Calculated properties

scalar-relativistic r2SCAN gives a free pair of neutral iron and zirconium atoms (lowest state identified, spin-unrestricted SCF) a 2M_S at R = 1.6 Å of 0.00.

ωB97M-V/SMD//B3LYP-D4 predicts that the aqueous cleavage of the Si-O bond of Si(CH(CH3)2)(OH)2-OSiH3 (a cluster model of a low-k film or a silane's monolayer) by F⁻ (3 further explicit waters, etchant at 1 mol/L, associative path) (remark: this method missed its lab check) has a gas-phase electronic component of the free-energy barrier at 25 °C of -84.3 kJ mol⁻¹, an implicit-solvent correction to the activation free energy at 25 °C of 70.4 kJ mol⁻¹, a ΔZPE term of the free-energy barrier ΔG‡ at 25 °C of 18.3 kJ mol⁻¹, a thermal enthalpy correction to ΔG‡ (excluding ZPE) at 25 °C of -7.0 kJ mol⁻¹ and an entropy term (-TΔS) of the free energy barrier at 25 °C of 73.1 kJ mol⁻¹.

r2SCAN meta-GGA gives Si on Cu's site at the coherent twin boundary on (111) in Cu in Fm-3m (remark: not checked against measurements) an E_seg at the site nearest the fault plane, negative for binding of -0.070 eV.

ωB97M-V//ωB97X-D3(BJ) gives gaseous Mo(OEt) (name: ethoxomolybdenum) a Mo(5s) character of the attached electron's orbital at the anion's equilibrium geometry of 86 %, a portion of the geometry-optimised anion's extra-electron orbital falling outside the shells occupied in the free atoms of 10 % and a root-mean-square radius of the excess electron's orbital at the optimized anion geometry of 2.8 Å.

RPBE//r2SCAN+rVV10 predicts that the etch step (*Si)3SiH + Cl2(g) → (*Si)2SiHCl + *SiCl (Cl2 breaking the Si-Si back bond) on Si(111) with one H on each top Si atom (simulation cell with a 1.15 nm² cross-section parallel to the surface) (remark: not checked against measurements) has an E_ads before reaction (negative = bound) of 0.14 eV and a lowest reaction energy found among the sites, separated reactants to product of 0.13 eV.

r2SCAN meta-GGA predicts that the hcp Ru(0001) / 3 atomic planes of Ta-terminated WC-type TaN(0001) / hcp Ru(0001) junction (stack listed bottom to top, 16:13:16 surface unit cells, maximum strain 1.4%, twist between close-packed rows of successive crystals 14° then 14°) (remark: an idealized interface; a layer is distorted or partly rebuilt; a lower structure may exist) has a d_int (TaN to upper Ru) of 2.27 Å, a d_min(N-Ru) between the TaN and the top Ru of 3.65 Å and a d_min(Ta-Ru) between the TaN and the top Ru of 2.47 Å.

HSE06 on r2SCAN+rVV10 geometries predicts that t-HfO2 (space group P42/nmc) co-doped with 12.5% Al and 6.25% Ce on cation sites plus 3.12% compensating V_O per O site (stress-free, Hf26Al4Ce2O62 SQS supercell, one configuration) (remark: the same calculation in r2SCAN+rVV10 missed its lab check; the tetragonal cell is distorted, and is tetragonal only on average) has a ΔE relative to the polar Pca2_1 phase of -55.3 meV per formula unit.

r2SCAN meta-GGA gives an O atom (bonded to 1 In, 1 Ga and 1 Zn; 3.49 Å from the defect) at an O vacancy holding one H (charge +1; as H on metal; the missing O was bonded to 1 In and 2 Zn; nearest metals Zn at 1.8 Å, In at 2.2 Å, Zn at 2.9 Å, Ga at 3.1 Å and Ga at 3.2 Å) in low-density non-crystalline InGaZnO4 (mass density 5.24 g/cm³) (remark: not checked against measurements; a learned potential made the glass; without the cell's charged background, about 0.2 eV higher per unit of positive charge; with the core hole its sign may differ) an O 1s XPS binding energy shift (initial-state approximation) referenced to the mean of all O sites in the defect-free film of -0.24 eV and a defect-induced initial-state shift in the O 1s binding energy of the same atom of -0.30 eV.

ωB97X-D3(BJ) predicts that NbF5 + Zn(C2H5)2 → Nb(C2H5)F4 + Zn(C2H5)F (gas-phase ligand exchange) has a d(Nb–C) of the new bond in the first product of 2.12 Å, a first-product Mayer bond order for the newly created Nb–C bond of 1.07, a Hirshfeld charge of Nb in the first product of 1.04 e, a newly formed Zn–F bond distance in product 2 of 1.76 Å, a Mayer bond order of the second product's new zinc–fluorine bond of 0.79 and a partial atomic charge of zinc in the second product (Hirshfeld method) of 0.56 e.

ωB97M-V//ωB97X-D3(BJ) gives the gas-phase dissociative electron attachment e⁻ + Ru(cod) → Ru⁻ + cod (cod: 1,5-cyclooctadiene) (remark: not checked against measurements; an atom's spin-orbit lowering may be too small) a 0 K thermochemical limit for the reaction of 1.95 eV.

r2SCAN with spin–orbit coupling predicts that Mn5Si3-type Y5Si3 (r2SCAN lattice parameters and atomic positions) has a mean Fermi velocity vF of 2.46 ×10⁵ m/s.

r2SCAN+rVV10 gives the reaction CHO2* → H* + CO2 at a full inhibitor layer of HCOOH (bound by HCOOH → CHO2* + ½ H2; 7.4 per nm²) on clean (110) facet of W (cell footprint 1.48 nm²) (remark: this method missed its lab check on layers' densities and losses; a higher saddle may lie on the way) a ΔE‡ of 1.58 eV.

HSE06 on r2SCAN geometries predicts that SiC (polytype 3C, space group F-43m, dopant Ga, Si-site dopant occupancy 3.12%, concentration 1.5×10²¹ cm⁻³) (regularly spaced neutral dopants, constrained to the pristine r2SCAN cell, no SO coupling) (remark: not checked against measurements) has a free-hole count per dopant of 1 and a calculated host Eg without dopants of 2.223 eV.

HSE06-D3(BJ)//r2SCAN+rVV10 gives the reaction Al* + 3 F* + 2 SiI4(g) → AlFI2(g) + 2 SiFI3(g) at the added Al atom (originally bonded to 5 F) on α-AlF3(01-12) with a single AlF3 ad-unit (simulation cell with a 1.92 nm² cross-section parallel to the surface) (remark: r2SCAN+rVV10 missed its lab check on which materials etch) an overall energy of reaction per atom etched of 2.85 eV.

RPBE gives Mn-segregated Cu(111)/wz-AlN(000-1) coincidence interface, N-terminated (0.72 nm² of interface per solute atom, surface cell ratio 13:9, relative rotation 13.9°, residual AlN strain -2.2% / -2.2%) (remark: not checked against measurements; an idealized interface, with no sites tried inside the AlN) a minimum segregation energy over all sites, relative to a substitutional site in bulk Cu (negative if bound) of -0.77 eV.

rev-vdW-DF2//r2SCAN+rVV10 predicts that the reaction YCl3(TMEDA)* + 3 H* (on O) → Y vacancy holding 3 H + YCl3(TMEDA)(g) (TMEDA = tetramethylethylenediamine) at a top Y atom (originally bonded to 5 O) on bare bixbyite Y2O3(111) surface (simulation cell with a 1.94 nm² cross-section parallel to the surface) (remark: not checked against measurements; a state may be metastable) has an energy change on desorption of the etch product of 4.02 eV.

rev-vdW-DF2 gives the reaction CCHCHCCHC* → CHCCHCHC* + C* on Ir(111) a carbon–carbon distance in the transition structure (bond being broken) of 2.23 Å, a rigid-slab imaginary frequency at the first-order saddle point, given as a positive number of 211 cm^-1, a net Bader charge of the adsorbate at the transition state of -0.83 e and an E_ZPE(TS) − E_ZPE(IS) of -0.06 eV.

r2SCAN+rVV10 predicts that a single Fe adatom on suspended graphene with a Stone–Wales (55-77) defect (remark: not checked against measurements; assumes that the spin changes freely) has a ΔE‡ for passage through the sheet, relative to the landing site of 3.02 eV.

scalar-relativistic CCSD(T) predicts that a free pair of neutral krypton and strontium atoms (collision treated classically, repulsive wall only, lowest state found, as a function of relative translational energy) (remark: not checked against measurements; less sure, as one determinant describes the pair poorly) has a σm at 100 eV of 5.35 Å², a σm at 300 eV of 3.09 Å², a σm at 1000 eV of 1.55 Å² and a σm at 3000 eV of 0.813 Å².

DFT-LDA gives Al-doped rutile TiO2 with 2 Al replacing Ti and 1 O vacancy per 8 formula units (lowest-energy configuration found, (101) film coherently strained to SnO2, space group P1) (remark: not checked against measurements) a strain energy referenced to the fully relaxed, stress-free cell of 165.7 meV per formula unit, a ⟨σ∥⟩ (tension positive) of 13.7 GPa, an in-plane strain imposed via the basal lattice parameter (positive = tensile) of 4.90 % and an in-plane strain imposed via lattice parameter c (positive = tensile) of 9.05 %.

ωB97M-V//r2SCAN+rVV10 predicts that the reaction O-H* + HfCpCl3 → O-HfCl3* + CpH (HfCpCl3 = trichloro(cyclopentadienyl)hafnium) on amorphous TiO2 film surface with an areal OH density of 4.1/nm² (cell footprint 1.46 nm²) (remark: r2SCAN+rVV10 missed its lab check on barriers; one patch of a glass that a learned potential made) has an activation energy from the adsorbed state of 1.50 eV and a transition-state energy relative to the separated reactants of -0.44 eV.

HSE06 on r2SCAN+rVV10 geometries gives a free-standing (110) film of 8 cation layers cut from monoclinic (P21/c) HfO2 (at +3% biaxial strain, bare) (remark: not checked against measurements; the k-mesh can miss a band edge) an average ionization potential of the two surfaces of 6.87 eV, an Eea averaged over the two sides of 1.68 eV and a calculated bandgap (counting any surface states) of 5.2 eV.

r2SCAN meta-GGA gives a regular silicon-silicon bond near the interface of SiO2 on Si0.5Ge0.5(001) biaxially strained to match silicon (1.6 Å into the Si0.5Ge0.5 from interface 1, total charge +1, reaction: Si-H-Si → Si-Si + H on a nearby anion) (remark: one path at one site in one model; the products have a lower arrangement; not checked against measurements) a back-reaction barrier, Eb,rev of 0.70 eV and a reaction energy of 0.74 eV.

HSE06 (relaxed in HSE06) predicts that Cl_O in amorphous In-Ga oxide (In:Ga = 2:1) (averaged over sites) (remark: a learned potential made the glass; not checked against measurements; only 4 of 8 sites gave a value; the sites that gave a value needn't be typical) has an energy of the oxygen vacancy filling reaction with half a molecule of Cl2 (defect charge 0 unfilled and +1 filled, Fermi level at the conduction band minimum, negative if favoured) of -1.76 eV.